Computed values

ordered Ge<sub>0.5</sub>Sn<sub>0.5</sub>S<sub>0.5</sub>Se<sub>0.5</sub> (space group R3m, No. 160), neutral vacancy on the selenium sublattice (V<sub>Se</sub>), supercell size: 28 atoms, reference: pure elements by DFT (PBEsol) -> formation energy E<sub>f</sub> 2.15 eV
AlBN<sub>2</sub> (space group Cm, No. 8), neutral vacancy on the aluminum sublattice (V<sub>Al</sub>) (5-fold site), -0.5% biaxial epitaxial strain on (001) (ordered-phase indexing), 32-atom simulation cell, elemental phases as reference by RPBE (remark: doubtful: it includes the strain energy of another functional's geometry) -> formation energy E<sub>f</sub> 5.07 eV
coesite (SiO2) (space group C2/c), neutral Li interstitial, 24-atom cell, O-rich by RPBE (remark: doubtful: it includes the strain energy of another functional's geometry) -> formation energy E<sub>f</sub> 2.72 eV
ScGa<sub>2</sub>AlO<sub>6</sub> (space group Cm, No. 8), neutral vacancy on the gallium sublattice (V<sub>Ga</sub>) (site 1 of 2), supercell size: 30 atoms, reference: pure elements by DFT (PBEsol) (remark: doubtful) -> formation energy E<sub>f</sub> 8.37 eV
Ti<sub>2</sub>N<sub>2</sub>FBr, neutral vacancy on the titanium sublattice (V<sub>Ti</sub>) (4-fold site) in a sheet, supercell size: 24 atoms, reference: pure elements by DFT (LDA) (remark: doubtful: it includes the strain energy of another functional's geometry) -> formation energy E<sub>f</sub> 10.28 eV
rock-salt magnesium monosulfide, neutral lithium interstitial defect (Li<sub>i</sub>), 32-atom host supercell, S-rich regime by SCAN (remark: doubtful) -> formation energy E<sub>f</sub> 2.30 eV
Cu<sub>3</sub>TeS<sub>3</sub>Cl (space group R3m, No. 160), neutral vacancy on the chlorine sublattice (V<sub>Cl</sub>), supercell size: 32 atoms, reference: pure elements by DFT (r2SCAN) -> formation energy E<sub>f</sub> 2.53 eV
Ga<sub>4</sub>Al<sub>3</sub>Sb<sub>7</sub> (space group R3m, No. 160), neutral vacancy on the antimony sublattice (V<sub>Sb</sub>) (site 3 of 7), supercell size: 42 atoms, reference: pure elements by r2SCAN+rVV10 (remark: doubtful: it includes the strain energy of another functional's geometry) -> formation energy E<sub>f</sub> 3.84 eV